{"compound": "CaTi2O4-type MgAl2O4", "system": "point defect C_O (next to 3 Al), 1 of 24 replaced", "method": "HSE06", "lattice constant a [Å]": 2.802, "lattice constant b [Å]": 9.183, "lattice constant c [Å]": 9.386, "mean distance from the doped site to its 3 nearest neighbours [Å]": 2.038, "change in volume per atom [%]": 1.633}